Computed values

Compound	Symmetry	Case	Method	Remark	Result	measured
Cr4N	Cmmm	-	LDA	-	density of states within about 0.2 eV of the Fermi level 1.034 states/eV per atom	-
FeGe2	No. 69	-	GGA-PBEsol	-	magnetic moment 0.00 μB per atom	-
AgLa5S8	No. 82	-	B1WC	-	theoretical smallest direct gap 2.868 eV	-
1T-SiTe2	P-3m1	+2.4% biaxial strain in the (0001) plane, other dimensions held	LDA	-	density of states within about 0.2 eV of the Fermi level 0.514 states/eV per atom; mean Fermi velocity 4.686 10⁵ m/s; energy relative to the unstrained cell 11.79 meV/atom; mean in-plane stress, positive in tension 2.938 GPa	-
SnMg2GeP4	No. 82	-	r²SCAN+rVV10	-	formation energy -0.39 eV per atom	-
CdPt5	No. 65	-	r²SCAN	-	lowest optical phonon at the zone centre (negative if imaginary) 89.39 cm⁻¹	-
RuCuCaGe2	No. 119	-	GGA-PBEsol	-	elastic constant C33 151.3 GPa; elastic constant C44 56.70 GPa; Poisson's ratio (Hill average) 0.308; longitudinal speed of sound in a polycrystal 4.870 km/s; transverse speed of sound in a polycrystal 2.564 km/s; elastic Debye temperature 330.6 K	-
SnS	No. 156	-	LAK	doubtful: it includes the strain energy of another functional's geometry	formation energy -0.43 eV per atom	SnS (Pnma): formation enthalpy -100 kJ/mol (298 K)